Simulation summary

intermediate in the aqueous cleavage of the Al-F bond of AlF2(H2O)3-F by HF, 3 further explicit waters, etchant at 1 mol/L, a path on which the metal first binds the new group; at this point: with the bond whole and a new group other than water on the metal; ωB97M-V/SMD//B3LYP-D4; Wiberg bond index (WBI) for the Al-F bond to the departing group: 0.48; IAO charge on the central Al atom: 1.60 e; IAO charge on the leaving F: -0.64 e